Computed values

ScPtCuAu (I4̄m2, No. 119) by r²SCAN => shortest Pt–Cu bond length 2.81 angstrom, shortest Sc–Au bond length 2.81 angstrom, shortest Sc–Pt bond length 2.81 angstrom